First-principles data

bare Pt(111) surface, ordered monolayer of the amine C4H11N (R-NH2 → RNH2*, R = butyl), grafting density 3.75 molecules/nm², 1 per simulation cell
functional: optB88-vdW on rev-vdW-DF2 geometries
remark: not checked against measurements; noisy by about 0.05 eV
work function of the unfunctionalized surface: 6.00 eV

bare Ir(111) surface, ordered monolayer of the carboxylic acid C12H25NO2 (R-COOH → RCOO* + ½ H2, R = 11-aminoundecyl), grafting density 4.49 molecules/nm², 2 per simulation cell
functional: r²SCAN+rVV10 on rev-vdW-DF2 geometries
remark: not checked against measurements
work function of the unfunctionalized surface: 5.64 eV